Calculated properties

Calculations on Ca₂Rb₂AsSb in P4mm, no. 99 with PBEsol+D3(BJ) yield an electron effective mass m* of 0.24 m₀.